{"compound": "Ga₂AlN₃", "space_group": "P3m1", "system": "P3m1 site ordering, fraction of unlike pairs = 17%", "method": "LDA", "energy relative to the P3m1 order with 33% unlike pairs [meV/atom]": -1.029}
{"compound": "ordered Ga₀.₅Al₀.₅N", "space_group": "P3m1", "system": "P3m1 site ordering, fraction of unlike pairs = 50%", "method": "PBEsol", "energy relative to the P3m1 order with 33% unlike pairs [meV/atom]": 0.989}